ωB97M-V/SMD//B3LYP-D4 with no outer waters gives aqueous [Ni(NH3)6]³⁺ (octahedral, doublet) an intrinsic atomic orbital charge on Ni of 1.44 e, a mean intrinsic atomic orbital charge per ammonia ligand of 0.26 e, an intrinsic atomic orbital charge on the most positive H of 0.360 e and a spin population on Ni of 0.82.